DFT results

formula  space group  method  result
Y2InSbO7  Imma  r2SCAN meta-GGA  mean on-site interatomic force constant (IFC) for Y 179 N/m; mean on-site interatomic force constant (IFC) for In 291 N/m; mean on-site interatomic force constant (IFC) for Sb 623 N/m; mean on-site interatomic force constant (IFC) for O 209 N/m
sodium cuprate(III)  C2/m  r2SCAN meta-GGA  mean on-site interatomic force constant (IFC) for Na 66 N/m; mean on-site interatomic force constant (IFC) for Cu 436 N/m; mean on-site interatomic force constant (IFC) for O 221 N/m